Q: What does HSE06 on r2SCAN geometries give for the inclusion of four hexagonally stacked layers on (111) in AlSb (space group F-43m) (both faces together) (remark: not checked against measurements)?
A: The planar fault energy is 57.0 mJ/m².

Task: estimate the scalar-relativistic MP2 result for an isolated pair of neutral B and Ba atoms (lowest electronic state found, relative to the separate atoms) (remark: not checked against measurements).
Answer: interatomic potential energy U(r) at r = 1 Å 64.36 eV, interatomic potential energy U(r) at r = 1.1 Å 42.64 eV, interatomic potential energy U(r) at r = 1.2 Å 27.99 eV, interatomic potential energy U(r) at r = 1.3 Å 18.35 eV, interatomic potential energy U(r) at r = 1.4 Å 12.09 eV and interatomic potential energy U(r) at r = 1.5 Å 7.976 eV